DFT (r2SCAN) predicts that CoPSe in Pmn21 has a heat of formation of -0.5 eV per atom. r2SCAN+D3(BJ) gives CsH₂I in Pmmn, no. 59 a heat of formation of -1.0 eV per atom. DFT (r2SCAN) predicts that Hg₂CdSTe₂ in Cm, no. 8 has a heat of formation of -0.3 eV per atom. PBEsol+D3(BJ) gives Na₂Ga₂S₂TeSe in Pm, no. 6 (remark: doubtful: it includes the strain energy of another functional's geometry) a heat of formation of -0.7 eV per atom. PET-OMat-S (machine-learned potential) predicts that RbScTe₂ in R3̄m, no. 166 has a heat of formation of -1.2 eV per atom. hybrid DFT (HSE06) gives CaGa3 in Pm-3m a heat of formation of -0.3 eV per atom. DFT-PBEsol gives MgAs2 in Pna21 a heat of formation of -0.2 eV per atom. DFT (r2SCAN) predicts that BeHgCdO3 in Imm2 has a heat of formation of -1.3 eV per atom. DFT-PBEsol gives titanium(IV) nitride in Pnma, no. 62 a heat of formation of -1.5 eV per atom. DFT (LDA) gives Ga3AlAs4 in Amm2 a heat of formation of -0.4 eV per atom. vdW-DF-cx gives Ba₂ScTaO₆ in P4/mmm, no. 123 (remark: doubtful: it includes the strain energy of another functional's geometry) a heat of formation of -3.5 eV per atom. SevenNet-l3i5 (machine-learned potential) predicts that MgZnGeSe₂S₂ in C2, no. 5 has a heat of formation of -0.7 eV per atom. DFT (r2SCAN) gives Zr₂ZnN in R3̄m, no. 166 a heat of formation of -1.1 eV per atom. PBEsol+SOC predicts that MgSn₅ in P6̄2m, no. 189 has a heat of formation of -0.1 eV per atom. PET-OMAD-S (machine-learned potential) gives RbKAuP in P2₁/m, no. 11 a heat of formation of -0.5 eV per atom. r2SCAN+rVV10 gives Fe₂Al₃Ga in C2, no. 5 a heat of formation of -0.1 eV per atom. DFT (LDA) gives ScRhPt₂ in P4/mmm, no. 123 (remark: doubtful: it includes the strain energy of another functional's geometry) a heat of formation of -0.9 eV per atom. MACE-MPA-0 (machine-learned potential) predicts that AgMgSbO4 in I-4 has a heat of formation of -1.5 eV per atom. WC predicts that Ta₃W₄Mo in Pmm2, no. 25 (remark: doubtful: it includes the strain energy of another functional's geometry) has a heat of formation of 0.1 eV per atom. SevenNet-l3i5+D3(BJ) (machine-learned potential) predicts that Te₄SbAs₃I₄ in Cm, no. 8 has a heat of formation of -0.3 eV per atom. DFT-PBEsol predicts that Ga3P2Sb in P-4m2 has a heat of formation of -0.3 eV per atom. DFT-PBEsol gives Cs₂AgCl in Cmcm, no. 63 a heat of formation of -0.9 eV per atom. DFT-PBEsol gives A15 Mo3Si in Pm-3n a heat of formation of -0.4 eV per atom. Measurements on it find a formation enthalpy of -116.5 kJ/mol (cubic). hybrid DFT (HSE06) predicts that potassium zirconate in Cmmm, no. 65 has a heat of formation of -2.4 eV per atom. WC gives AuGeAs in P3m1, no. 156 a heat of formation of 0.1 eV per atom. hybrid DFT (HSE06) gives TaIrPtNi in Pmmm a heat of formation of -0.6 eV per atom. PET-OMAD-S (machine-learned potential) gives InGa4N3As2 in R3m a heat of formation of -0.1 eV per atom. PET-OMat-S (machine-learned potential) predicts that RbNbTe₃ in Cmc2₁, no. 36 has a heat of formation of -0.6 eV per atom. vdW-DF2 gives SrAg3Si2 in P6/mmm a heat of formation of 0.1 eV per atom. OFR2 gives MgAgInGa in Cm, no. 8 a heat of formation of -0.1 eV per atom. MACE-MPA-0 (machine-learned potential) gives Ge2Si in Fm-3m a heat of formation of 0.4 eV per atom. BLYP predicts that Sb2Te5 in Fdd2 has a heat of formation of 0.0 eV per atom.